SOGGA predicts that GaSnO₂ [No. 166] has a formation energy of -1.5 eV atom⁻¹.

LDA predicts that ZnSe [Fm-3m] has a formation energy of -0.4 eV atom⁻¹. In experiments on ZnSe (F-43m), the formation enthalpy is -163.2 kJ/mol (298 K).

r²SCAN predicts that LuGeTe [No. 129] (remark: doubtful: it includes the strain energy of another functional's geometry) has a formation energy of -0.9 eV atom⁻¹.

HSE gives CaIn₄Bi₂ [No. 12] a formation energy of -0.2 eV atom⁻¹.

AM05 predicts that YCuInAl₄ [No. 123] (remark: doubtful: it includes the strain energy of another functional's geometry) has a formation energy of -0.2 eV atom⁻¹.

r²SCAN predicts that Rb₃La₃S₃Te₂Se [No. 8] has a formation energy of -2.0 eV atom⁻¹.

PET-OMat-S (machine-learned potential) predicts that Mo3B4 [Immm] has a formation energy of -0.4 eV atom⁻¹.

vdW-DF3-opt2 predicts that MgNaAgSnS₄ [No. 82] has a formation energy of -0.8 eV atom⁻¹.